Calculated properties

P63/mmc Zr(10-10) on R-3m RbLuS2(0001) by r²SCAN+rVV10 -> shortest distance across 3.89 Å, interface dipole 2.22 eV
mullite-type Bi$_{2}$Al$_{4}$O$_{9}$(010) covered by cubic TiRu(100) by r²SCAN+rVV10 -> shortest distance across 1.86 Å, interface dipole 0.730 eV